First-principles data

Formula	System	Method	Remark	Local magnetic moment on the Ni atom in charge state +1, within its PAW sphere [μB]	Local magnetic moment on the Ni atom in charge state -1, within its PAW sphere [μB]
rhombohedral aluminum fluoride	Ni interstitial	r²SCAN	a lower state may be missing	0.96	0.81